First-principles data

crystal; functional; remark; result
R-3m HgIn(01-12) on Fm-3m Cu(100), fit 3; r²SCAN+rVV10; -; "work of separation 2.11 J/m²; shortest distance across 2.64 Å; contact potential -0.448 eV"
P-3m1 Co2AlSi2(11-20) on P21/c ZrO2(11-1); r²SCAN+rVV10; this method failed a lab check: work of separation; work of separation 1.24 J/m²
Fm3̄m Au(111) on Cmc2₁ Cs₂S₃(110); r²SCAN+rVV10; -; "shortest distance across 2.45 Å; interface dipole 2.20 eV"
P3̄m1 La₂O₃(0001) on Pnma GeSe(100), lattice match 2; r²SCAN+rVV10; -; "work of separation 0.493 J/m²; shortest distance across 1.94 Å; interface dipole -1.04 eV"